Calculated properties

Q: What does r²SCAN+rVV10 with HSE06 band edges give for ZnCl2 (010) (Pna21) grown on BN (110) (F-43m)?
A: The valence-band offset (ZnCl2 minus BN) is -0.57 eV and the conduction-band offset (ZnCl2 minus BN) is -0.80 eV.

Q: What does r²SCAN+rVV10 with HSE06 band edges give for monolayer BiOI on TaC(100) (remark: this method failed a lab check: a barrier's change between two contacts, against spectra)?
A: The p-type Schottky barrier height is 2.647 eV.

Task: estimate the r2SCAN result for the crystalline Nb3Re/a-HfO2 interface (remark: a learned potential made the glass).
Answer: vacuum work function of the electrode cleaved from the insulator 4.478 eV and rigid work of separation 3.132 J/m^2

Q: What does r²SCAN+rVV10 with HSE06 band edges give for C2/m CuAl(10-1) on R-3m MgCN2(01-12) (remark: this method failed a lab check: a barrier's change between two metals on one substrate)?
A: The n-type Schottky barrier height is 1.54 eV and the p-type Schottky barrier height is 3.48 eV.

Task: estimate the r²SCAN+rVV10 result for Fm-3m SrF2(111) on P42/mnm MoO2(001) (remark: an idealized interface; this method failed its lab check).
Answer: inverse interface capacitance (electronic and ionic response) -0.4 m²/F and relaxed-ion equivalent oxide thickness change ΔEOT -0.1 angstrom

Q: What does HSE06 + SOC give for Ga0.75Al0.25As/GaP0.25As0.75, (001) orientation, at the in-plane lattice constant of GaAs?
A: The conduction-band offset (GaP0.25As0.75 minus Ga0.75Al0.25As) is -0.041 eV, the valence-band offset (Ga0.75Al0.25As minus GaP0.25As0.75) is -0.076 eV, the calculated band gap Eg of Ga0.75Al0.25As is 1.623 eV and the calculated band gap Eg of GaP0.25As0.75 is 1.506 eV.

Q: What does r²SCAN with HSE06 band edges give for the interface between ZrSi and Si (001), with Sb segregated at the interface (remark: this method failed its lab check)?
A: The n-type Schottky barrier height is 0.30 eV and the p-type Schottky barrier height is 0.82 eV.

Q: What does r2SCAN give for the interface between NbB and InAlP2 (001)?
A: The interfacial energy γ is 1.15 J/m^2.